DFT results

formula & symmetry & functional & result \\
\hline
(CH$_3$)$_2$PH at a Ge dimer site on Si(100) & - & CCSD(T) embedded in MP2 & non-dissociative binding energy 1.51 eV; barrier height for hydrogen transfer 0.943 eV; adsorption energy E$_{ads}$ of the dissociated molecule (positive if exothermic) 2.27 eV; energy gain upon dissociation 0.759 eV \\
NaYIn$_2$Br$_6$ & P2$_1$/c & PBE & enthalpy of formation -1.37 eV/atom \\